formula & space group & system & functional & remark & substitution energy [eV] \\
\hline
CsCl-type PdLi & Pm-3m & platinum atom occupying a palladium lattice site, substitution level 1/16 & r2SCAN meta-GGA & doubtful: it includes the strain energy of another functional's geometry & -0.25 \\